Computed values

Tb5Sb3 [P63/mcm] by r2SCAN+rVV10 → average Tb Bader charge 1.14 e, average Sb Bader charge -1.89 e